HSE06 ΔSCF on r2SCAN geometries run on zinc-blende CdTe (space group F-43m), Ag on Cd's site, charge -1, atom: Cd with 4 Te at 2.80 to 2.85 Å, 4.6 Å from the defect (remark: such values missed their lab check, which had only other elements) finished: Cd 3d BE shift vs. pristine crystal = -0.32 eV